First-principles data

Sn6Ni4Y (001) (space group I-42m, tetragonal) (9.3 Å thick layer) was studied in hybrid DFT (HSE06), where its computed energy gap equals 0.00 eV. Within hybrid DFT (HSE06), the (100) surface of Pt2Pd3Zn2 (space group C2/m) (8.7 Å film) is found to have a computed energy gap of 0.00 eV.